Computed values

Formula  Symmetry  Case  Theory  Remark  Result
GeSb2Se4  R3m  neutral Sb self-interstitial, 28-atom host supercell  vdW-DF-C09  -  theoretical gap between filled and empty levels 0.000 eV
TaO2F  Ima2  W substituting for Ta, 1 in 8  LDA+U  -  theoretical gap between filled and empty levels 0.000 eV
Ge4SeSn2Te5  Pm  -  SCAN+rVV10  -  theoretical gap between filled and empty levels 0.032 eV
tin selenide Sn5Se4  P21/c  neutral Se self-interstitial, 36-atom host supercell  TM  -  theoretical gap between filled and empty levels 0.000 eV
magnesium cadmium telluride MgCd3Te4  Cm  substitutional Ga on the Cd site (site 2 of 3), site fraction 1/12  PBE0  -  theoretical gap between filled and empty levels 0.000 eV
AsGa4In3Sb6  P1  neutral In vacancy (site 2 of 3), 28-atom host supercell  TM  -  theoretical gap between filled and empty levels 0.000 eV
stannite Cu2ZnGeSe4  I-42m  Pt substituting for Zn, 1 in 4  BEEF-vdW  -  theoretical gap between filled and empty levels 0.000 eV
zirconium palladium sulfide Zr2PdS4  I41/amd  neutral antisite Zr on the Pd sublattice, 28-atom host supercell  DFT-PBEsol  -  theoretical gap between filled and empty levels 0.000 eV
Pb3Sn3SeTe5  P2/m  neutral Pb vacancy (next to 2 Se and 4 Te), 24-atom cell  SOGGA11  -  theoretical gap between filled and empty levels 0.000 eV
titanium silver fluoride TiAgF6  P-1  neutral Ag self-interstitial, 32-atom host supercell  DFT-HSE06  doubtful: the run may have ended in a false, metastable or unconverged electronic or spin state  theoretical gap between filled and empty levels 0.000 eV
tin silicide SnSi2  P2/m  neutral Si vacancy (site 1 of 4), 24-atom host supercell  r²SCAN+rVV10  -  theoretical gap between filled and empty levels 0.000 eV
kesterite-type Cu2GeTe4Zn  -  substitutional Ir on the Cu site (site 2 of 2), site fraction 1/8  DFT (LDA)  -  theoretical gap between filled and empty levels 0.000 eV
lutetium fluoride  Pm-3m  neutral Lu vacancy, 32-atom host supercell  DFT-HSE06  -  theoretical gap between filled and empty levels 3.904 eV; net spin moment of the cell 3 μB; largest spin moment on one atom 0.484 μB
cubic hafnium(IV) nitride  -  substitutional Y on the Hf site, site fraction 1/12  DFT-HSE06  -  theoretical gap between filled and empty levels 0.000 eV
Ge2Si3Sn2  Cm  neutral Si vacancy (site 6 of 6), 42-atom host supercell  DFT-HSE06  -  theoretical gap between filled and empty levels 0.000 eV
Ge2N4Zr  Cc  substitutional In on the Zr site, In doping level: 25%  DFT (LDA)  -  theoretical gap between filled and empty levels 0.179 eV
tetragonal strontium molybdate  -  substitutional Cu on the Mo site, site fraction 1/4  DFT-HSE06  -  theoretical gap between filled and empty levels 2.253 eV; net spin moment of the cell 5 μB; largest spin moment on one atom 0.883 μB
TlCuS  P4/nmm  Pd substituting for Cu, 1 in 8  DFT (LDA)  -  theoretical gap between filled and empty levels 0.000 eV
BaISbSr  R3m  substitutional Sn on the Sb site, site fraction 1/7  DFT-r2SCAN  -  theoretical gap between filled and empty levels 0.291 eV
chalcopyrite copper gallium diselenide  -  substitutional Tl on the Ga site, site fraction 1/8  DFT-PBEsol  -  theoretical gap between filled and empty levels 0.000 eV
stannite-type copper zinc germanium sulfide  -  substitutional W on the Zn site, site fraction 1/4  r²SCANh  doubtful: the moment doesn't fit the electron count, so bands are partly filled on this k-mesh  theoretical gap between filled and empty levels 0.000 eV; net spin moment of the cell 1.5 μB; largest spin moment on one atom 1.023 μB
Ge7Si3  Cm  neutral Ge vacancy (site 2 of 7), 30-atom host supercell  DFT-HSE06  -  theoretical gap between filled and empty levels 0.000 eV
magnesium bismuth oxide MgBi2O6  P42/mnm  substitutional Fe on the Bi site, site fraction 1/8  DFT-PBEsol  -  theoretical gap between filled and empty levels 0.000 eV
BaO6Se2Sr  R-3  neutral H in an interstitial position, 30-atom host supercell  SOGGA11  -  theoretical gap between filled and empty levels 0.560 eV
InGaSSe  C2/m  Pb substituting for Ga, 1 in 6  r²SCANh  -  theoretical gap between filled and empty levels 0.685 eV; net spin moment of the cell 1 μB; largest spin moment on one atom 0.195 μB
hafnium zirconium oxide HfZr3O8  Cm  neutral Zr vacancy (site 3 of 3), 36-atom host supercell  HISS  -  theoretical gap between filled and empty levels 2.555 eV; net spin moment of the cell 4 μB; largest spin moment on one atom 0.949 μB
alpha-quartz germanium dioxide  -  substitutional Pt on the Ge site, site fraction 1/9  TASK  -  theoretical gap between filled and empty levels 0.875 eV
barium vanadium oxide BaV3O8  P21/m  -  DFT-HSE06  -  theoretical gap between filled and empty levels 2.984 eV; largest spin moment on one atom 0.757 μB
Pb2S2SeSn  Pm  -  DFT (LDA)  -  theoretical gap between filled and empty levels 0.188 eV
Al6C3N2  R-3m  substitutional Br on the C site (4-fold site), site fraction 1/9  DFT-HSE06  -  theoretical gap between filled and empty levels 0.000 eV
lakargiite (calcium zirconate)  -  substitutional Mo on the Ca site, site fraction 1/8  r²SCAN0  -  theoretical gap between filled and empty levels 3.512 eV; net spin moment of the cell 4 μB; largest spin moment on one atom 2.590 μB
scandium aluminum nitride Sc5Al3N8  R-3m  substitutional C on the N site (site 3 of 4), C doping level: 12.5%  DFT (LDA)  -  theoretical gap between filled and empty levels 0.000 eV